Computed values

Crystal; Symmetry; Case; Theory; Remark; Surface energy γ [J m⁻²]; experiment
MgCdSSe; P3m1; (11-20) surface, 8.3 Å film; MS2; doubtful: it includes the strain energy of another functional's geometry; 0.40; -
Mo; Im-3m; (111) surface, 8.1 Å film; PBEsol; -; 3.42; Mo (Im-3m): mean surface energy 1.96 J/m² (solid-vapor, at the melting point)
(101̄0) hexagonal close-packed Pb surface; -; 12.0 Å thick film; MACE-MPA-0 (machine-learned potential); -; 0.27; Pb (Fm-3m): mean surface energy 0.62 J/m² (high temperature, near melting point)
(100) ε-Au₃In surface; -; 9.4 Å thick film; vdW-DF-cx; doubtful: it includes the strain energy of another functional's geometry; 1.00; -
(112̄0) InGa₃C₃ surface; #187; 6.9 Å thick film; PBEsol; -; 1.49; -
(001) AuCuSn₂ surface; #58; 8.8 Å thick film; PBE; -; 0.68; -
(100) ordered Ga₀.₆Al₀.₄As₀.₆Sb₀.₄ surface; #119; 6.3 Å thick film; LDA; doubtful: it includes the strain energy of another functional's geometry; 0.79; -
(100) AgCuAs₂S₂ surface; #31; 5.8 Å thick film; LDA; doubtful: it includes the strain energy of another functional's geometry; 0.48; -
(100) TiCd surface; #129; 7.2 Å thick film; PBEsol; -; 1.58; -
Cs2CuNbSe4; Fddd; (100) surface, 4.3 Å film; SevenNet-l3i5+D3(BJ) (machine-learned potential); -; 0.77; -
Zn3S2Se; Imm2; (100) surface, 5.8 Å film; PBEsol; -; 0.52; -
(001) orthorhombic PtGe surface; -; 12.2 Å thick film; PBE; doubtful: it includes the strain energy of another functional's geometry; 1.06; -
(112̄0) MnSb surface; #194; 8.0 Å thick film; r²SCAN; doubtful: it includes the strain energy of another functional's geometry; 0.88; -
(112̄0) α-GeTe surface; -; 6.2 Å thick film; MACE-MPA-0 (machine-learned potential); -; 0.36; -
(110) cubic GaSb surface; -; 8.8 Å thick film; PET-OMat-S+D3(BJ) (machine-learned potential); -; 0.67; -
(100) MgTaNbO₆ surface; #113; 9.5 Å thick film; BLYP; doubtful: it includes the strain energy of another functional's geometry; 0.77; -
(100) AgCuIn₄ surface; #97; 6.9 Å thick film; PBE+D3(BJ); doubtful: it includes the strain energy of another functional's geometry; 0.82; -
(112̄0) ordered Ga₀.₅Al₀.₅As₀.₅Sb₀.₅ surface; #156; 8.5 Å thick film; LDA; doubtful: it includes the strain energy of another functional's geometry; 0.58; -
Zr2SiGe; Pmn21; (010) surface, 21.0 Å film; optB88-vdW; doubtful: it includes the strain energy of another functional's geometry; 2.18; -
4H-Ag; P63/mmc; (10-10) surface, 9.9 Å film; PBEsol; -; 1.04; Ag (Fm-3m): mean surface energy 1.14 J/m² (crystal-vapor)
PdPtTe2; C2/m; (001) surface, 20.3 Å film; PBE; -; 0.58; -
(001) TaNO surface; #12; 6.4 Å thick film; r²SCAN; doubtful: it includes the strain energy of another functional's geometry; 1.22; -
(001) NiSi surface; #59; 9.4 Å thick film; WC; doubtful: it includes the strain energy of another functional's geometry; 1.73; -
monteponite (CdO); -; (001) slab, 4.7 Å thick film; PBEsol; -; 0.68; CdO (Fm-3m): mean surface energy 0.5 J/m² (rough surface enthalpy from heat of dissolution of powder, heat of solution calorimetry)
(110) rock-salt HfN surface; -; 11.3 Å thick film; rVV10; doubtful: it includes the strain energy of another functional's geometry; 2.84; -
(112̄0) hexagonal MoP surface; -; 8.0 Å thick film; PBEsol; -; 2.77; -
(112̄0) ordered Mg₀.₅Cd₀.₅S surface; #156; 8.2 Å thick film; PW91; doubtful: it includes the strain energy of another functional's geometry; 0.42; -
(110) rock-salt NiH surface; -; 9.1 Å thick film; LDA; doubtful: it includes the strain energy of another functional's geometry; 2.15; -
TiGeO4; Cmmm; (010) surface, 12.9 Å film; PBE; -; 0.76; -
(010) CaSb₂ surface; #11; 10.7 Å thick film; PBE+D3(BJ); doubtful: it includes the strain energy of another functional's geometry; 0.86; -
(001) RhO₂ surface; #136; 4.6 Å thick film; SevenNet-l3i5 (machine-learned potential); -; 1.57; -
(100) BaFeCoAs₂ surface; #119; 5.9 Å thick film; PBE; doubtful; 1.18; -